Simulation summary

Mo3VAl8N16H8 (P6_3/mmc)
functional: DFT-r2SCAN
shear modulus: 54 GPa
Young's modulus: 132 GPa